DFT results

When orthorhombic W3NbTa2 (Cmmm) is calculated with DFT-r2SCAN, the formation energy is -0.05 eV atom⁻¹.

When rock-salt SrTe (Fm-3m) (under biaxial strain of -1.6% in the (001) plane) is calculated with DFT-PBEsol, the reciprocal of the direction-averaged inverse hole effective mass is 0.321 m₀, the ΔE vs. the undeformed cell is 5.796 meV atom⁻¹ and the average of the two in-plane principal stresses (tension taken as positive) is -1.700 GPa.

When alpha-Sn (Fd-3m) is calculated with LAK, the DOS near EF (about ±0.2 eV) is 0.036 states/eV per atom.

We ran DFT-r2SCAN on cubic double perovskite InCs2SbBr6 (-3% biaxial strain in (111), no Poisson relaxation) and found that its ΔE vs. the undeformed cell is 8.431 meV atom⁻¹ and its average of the two in-plane principal stresses (tension taken as positive) is -1.238 GPa.